Task: estimate the rev-vdW-DF2 result for a 6-atom Nb cluster on a free monolayer of MoS2, with one top S in 16 missing (lowest form found, unreacted with the surface) (remark: the same calculation in r2SCAN+rVV10 missed its lab check; rests on an intact structure that is metastable against reacting with the surface).
Answer: per-atom energy with the bulk metal as zero 1.72 eV

Task: estimate the r2SCAN result for a free-standing (111) nanofilm (thickness 3.04 nm) of ZrN in #225 (conduction along [10-1] at 300 K, 23 layers of atoms, each face ending in zirconium) (remark: not checked against measurements; magnetic here, unlike the bulk, perhaps spuriously; functionals differ widely on its moments).
Answer: ballistic conductance per unit width at E − E<sub>F</sub> = -0.2 eV 20.5 G₀/nm, ballistic conductance per unit width at E − E<sub>F</sub> = -0.1 eV 22.5 G₀/nm, ballistic conductance per unit width at E − E<sub>F</sub> = +0.1 eV 24.5 G₀/nm and ballistic conductance per unit width at E − E<sub>F</sub> = +0.2 eV 26.2 G₀/nm

Task: estimate the RPBE on r²SCAN geometries result for Ga on Ru's site in RuAl in Pm-3m (remark: not checked against measurements).
Answer: heat of solution of gallium (references: bulk Ga and bulk Ru) 0.48 eV

Task: estimate the rev-vdW-DF2 result for the surface reaction CCHCHO(ads) + O(ads) → CCHCO(ads) + OH(ads) on Pt(111) (remark: not checked against measurements).
Answer: reaction energy relative to isolated adsorbed species, without coadsorbate interactions -0.32 eV

Task: estimate the RPBE//r²SCAN+rVV10 result for the reaction Sn(tfac)3* + Htfac(g) → Sn(tfac)4* + H* (on O) (tfac = trifluoroacetylacetonate) at a top Sn atom (originally bonded to 5 O) on bare rutile SnO2(110) (1.29 nm² cell) (remark: not checked against measurements; a state may be metastable; crowded by its periodic images; sensitive to the slab's thickness).
Answer: ligand-uptake reaction energy 0.99 eV

Task: estimate the HISS result for B on Si's site next to S on Si's site in diamond cubic Si in Fd-3m (net spin 0 μB at charge +1 and 1 μB at charge 0) (remark: such barriers missed their lab check, and real ones can be far lower).
Answer: activation barrier for capture of an electron at charge +1, Marcus model 0.21 eV

Task: estimate the LDA result for an uncharged 180° domain wall in an SnS-type monolayer of SnGeTe2 (Ge and Te above, Sn and Te below) (started on a row with an upper metal, two walls per 6 cells) (remark: not checked against measurements; the wall may be at a saddle, and functionals differ widely).
Answer: domain wall energy (negative if stripe domains are favored) 14.97 meV/Å and max. polar off-centering between DWs divided by the monodomain value 0.46

Task: estimate the ωB97M-V//ωB97X-D3(BJ) result for gaseous Fe(acac)3 (name: tris(acetylacetonato)iron) (remark: spin-contaminated).
Answer: C 2p character of the orbital vacated on vertical ionization 59 %, O 2p character of the orbital vacated on vertical ionization 36 % and r.m.s. radius of the orbital that loses an electron on vertical ionisation 1.7 Å